Computed values

MoWSi4 (space group Cmmm), (100) surface, 6.8 Å film by DFT (LDA) (remark: doubtful: it includes the strain energy of another functional's geometry) → surface energy per unit area 2.54 J m-2
dhcp Al (space group P6_3/mmc, no. 194), (0001) slab, d_slab = 16.5 Å by PBEsol+D3(BJ) → surface energy per unit area 1.41 J m-2 [experiment: Al (Fm-3m): mean surface energy = 1.14 J/m² (at 23-32% of melting temperature, possibly oxidized surface, void annealing)]
La1 Nb1 O8 Si2 (space group I-4m2, no. 119) by HSE06@PBE → calculated min. direct gap 4.374 eV
As1 Bi1 Li2 O6 (space group R3, no. 146), neutral antisite lithium on the arsenic sublattice, 40-atom host supercell, chemical potentials taken from the elemental phases by DFT-PBE → formation enthalpy 6.51 eV
GeSb2Se2Te2 (space group R3m), sheet, 1 layer by hybrid DFT (HSE06) (remark: doubtful) → CBM depth below vacuum 4.96 eV
Cl1 Li1 (space group R-3m, no. 166), lead replacing lithium, +1% biaxial strain in the (111) plane, 1/16 doping by WC → total magnetization of the cell 1 Bohr magnetons, maximum atom-resolved spin moment 0.482 Bohr magnetons
Ga2PAs (space group C2/m) by PBEsol+D3 → heat of formation -0.23 eV atom⁻¹
Cd3ZnSe2Te2 (space group Cm), (010) surface, 4.4 Å film by DFT-PBE → CBM depth below vacuum 3.59 eV